DFT results

[r2SCAN] V₅Zn₂ (space group I4/mmm, tetragonal): volume = 13.9 Å³ per atom
[r2SCAN+rVV10] C₂₅H₃₅NO₄ (space group P1, triclinic): volume = 8.4 Å³ per atom
[r2SCAN] Ca₂Zn₃Sn (space group Fmmm, orthorhombic): volume = 22.5 Å³ per atom
[r2SCAN] Yb₃Ir₄Ge₁₃ (space group Pm3̄n, cubic): volume = 18.1 Å³ per atom
[r2SCAN] Hf₆IrGa₂ (space group P6̄2m, hexagonal): volume = 19.8 Å³ per atom
[r2SCAN] Ca₂Au₂Sn (space group Immm, orthorhombic): volume = 24.5 Å³ per atom
[r2SCAN] RbKAgH₃ (space group P2₁/m, monoclinic): volume = 23.3 Å³ per atom
[r2SCAN] HfZrAs (space group P6̄2m, hexagonal): volume = 19.4 Å³ per atom
[r2SCAN+U] Ca₄Al₃CrSiBO₁₄ (space group P1, triclinic): volume = 12.1 Å³ per atom
[r2SCAN+rVV10] Y6BiP4 (space group Cmcm): volume = 24.9 Å³ per atom
[r2SCAN+rVV10] RbAu₃S₂ (space group P3̄m1, trigonal): volume = 26.4 Å³ per atom
[r2SCAN+rVV10] SrLaSeS (space group R3m): volume = 27.5 Å³ per atom